First-principles data

Q: What does rVV10 give for InAsS₃ (space group Pnma)?
A: The calculated width of the largest electronic gap close to EF is 0.960 eV and the calculated HOMO-LUMO gap is 0.960 eV.